Computed values

Calculations on a water interstitial (H2O or 2 OH) in amorphous In-Ga-Zn oxide of atomic ratio In:Ga:Zn = 1:4:1 (at a site beside a void where it rests at charge 0 as two hydroxyls, with O bonded to Ga at 2.01 Å, In at 2.11 Å, and O bonded to Ga at 1.93 Å, In at 2.33 Å) with HSE06 (relaxed in HSE06) (remark: a learned potential made the glass; not checked against measurements, and a related check on crystals missed; one site in one model) yield an energy change on splitting the molecule into two hydroxyl groups of -0.67 eV.